Simulation summary

BiNiO3 in R-3c
functional: r2SCAN
density of states within about 0.2 eV of the Fermi energy: 0.378 states/eV per atom